transition-state theory on ωB97M-V//r2SCAN+rVV10 run on a-HfO2 slab with 6.7 surface OH per nm², reaction HfCl4 → HfCl3* + Cl* at a full inhibitor layer of benzoic acid (bound by PhCOOH + OH* → C7H5O2* + H2O; 5.0 per nm²), 1.19 nm² cell, gas at 10 Pa (remark: not checked against measurements; a higher saddle may lie on the way; one patch of a glass that a learned potential made; with estimated vibrations) finished: Arrhenius Ea of the reaction from the adsorbed state at 250 °C = 2.15 eV, log10 k_fwd (k_fwd in s⁻¹, adsorbed reactant) at 250 °C = -9.7, log kb (base 10, backward reaction, s⁻¹) at 250 °C = 9.9, log10 of forward reaction events per site per second at 250 °C, disregarding the reverse reaction = -18.4